Calculated properties

DFT-r2SCAN predicts that Ni3SeO6 in R3, rhombohedral ((10-10) biaxial strain, ε = +1%) (remark: not the ground state) has a net magnetic moment of 0.60 μB/atom.
DFT-PBE predicts that VTiTa2C4 in P2/m, monoclinic ((001) biaxial strain, ε = +3%) has a density of states within about 0.2 eV of the Fermi level of 0.434 states/eV per atom, an energy relative to the unstrained cell of 34.05 meV/atom and a mean in-plane stress, positive in tension of 16.65 GPa.
CHGNet 0.3.0+D3(BJ) (machine-learned potential) predicts that Bi2Te2S in R-3m (+0.8% biaxial strain in the (0001) plane) has an energy relative to the unstrained cell of 0.296 meV/atom and a mean in-plane stress, positive in tension of 0.191 GPa.
r²SCAN+D3(BJ) gives InBAsSb in R3m, rhombohedral (remark: doubtful: the gap is so narrow that the bands may be crossed or inverted) a computed band gap of 0.14 eV.
DFT-PBE predicts that KNaBiNbO6 in Pmmm has a formation energy of -1.77 eV/atom.
DFT-PBEsol gives InGa4ScN6 in Cm a mean electron effective mass of 0.17 m_e.
MS2 gives cubic GeSe ((001) biaxial strain, ε = +1.5%) a computed band gap of 0.00 eV. Experimentally, unstrained GeSe (orthorhombic) has a band gap of 1.2 eV (approximate value).
LAK predicts that a 2D sheet of AlInO3 (in the GaAlO3 lattice) (remark: doubtful) has an electron affinity of 7.36 eV.
DFT-r2SCAN predicts that MnPO3 in C2/m has a net magnetic moment of 0.00 μB/atom.
GLLB-SC predicts that ZnCd2Br6 in P-3m1, trigonal (in the Cd2ZnCl6 lattice) has a computed smallest direct gap of 4.634 eV.
rev-vdW-DF2 predicts that VReS2Se2 in P-6m2, hexagonal has a density of states within about 0.2 eV of the Fermi level of 0.674 states/eV per atom, a spin polarisation near the Fermi level of -13.95 % and a largest spin moment on one atom of 0.699 μB.
PET-MAD-S 1.6 (machine-learned potential) gives WCdCu2O4 in I4mm, tetragonal (at 8 gigapascals) (remark: doubtful) a volume of 12.3 Å³/atom.
Stillinger-Weber (force field) gives hexagonal CdS ((0001) biaxial strain, ε = +1.2%) an energy relative to the unstrained cell of 3.034 meV/atom and a mean in-plane stress, positive in tension of 1.601 GPa.
DFT-PBE gives a sheet of Sn3PbS2Se2 (-0.75% biaxial strain in its plane) (remark: doubtful) an electron affinity of 3.26 eV.
MACE-MPA-0 (machine-learned potential) gives ordered Ga0.625Al0.375N in Cm, monoclinic ((001) biaxial strain, ε = +2.4%) a volume of 11.8 Å³/atom.
DFT-PBE predicts that Pb2ScSbO6 in Imm2, orthorhombic ((100) biaxial strain, ε = -1.6%) has a hole mass (harmonic mean over directions) of 0.654 m_e, an energy relative to the unstrained cell of 5.146 meV/atom and a mean in-plane stress, positive in tension of -3.659 GPa.
r²SCAN+D3(BJ) gives TiZrHf2O8 in I-4, tetragonal ((100) biaxial strain, ε = -1.2%) a hole mass (harmonic mean over directions) of 1.688 m_e, an energy relative to the unstrained cell of 3.613 meV/atom and a mean in-plane stress, positive in tension of -4.994 GPa.
DFT-PBEsol gives VNbHf2N4 in C2/m, monoclinic (under uniaxial strain of -0.8% in the [010] direction) a net magnetic moment of 0.05 μB/atom.
AM05 gives NiRh4Fe5 in P4/m, tetragonal (remark: doubtful: it includes the strain energy of another functional's geometry) a formation energy of 0.07 eV/atom.
DFT (LDA) predicts that PTaO4 in Cmmm, orthorhombic has a computed band gap of 0.00 eV.
SevenNet-l3i5 (machine-learned potential) predicts that ZrSi in Fm-3m, cubic has a shear modulus (Hill average) of 39.71 GPa, a Young's modulus (Hill average) of 108.3 GPa, an energy relative to the Pnma structure of 236.9 meV/atom, a Poisson's ratio (Hill average) of 0.363, a longitudinal speed of sound in a polycrystal of 6.096 km/s and a transverse speed of sound in a polycrystal of 2.824 km/s.
MACE-MPA-0 (machine-learned potential) predicts that Sn4Pt in Ccce, orthorhombic (under biaxial strain of +2% in the (001) plane, other dimensions fixed) has an energy relative to the unstrained cell of 7.814 meV/atom and a mean in-plane stress, positive in tension of 2.405 GPa.
PET-OMAD-S (machine-learned potential) predicts that Ga2Pt2Y in I4/mmm, tetragonal ((110) biaxial strain, ε = -3%) has an energy relative to the unstrained cell of 16.77 meV/atom and a mean in-plane stress, positive in tension of -2.959 GPa.
rev-vdW-DF2 gives ordered HfS0.25Se1.75 in P3m1, trigonal ((0001) biaxial strain, ε = +2%) a lattice constant a of 3.807 Å, a lattice constant c of 24.43 Å, a density of 7.035 g/cm³, a mean distance to the nearest neighbour of 2.673 Å, a shortest distance from S to its first shell of neighbours of 2.574 Å and a longest distance from S to its first shell of neighbours of 2.574 Å.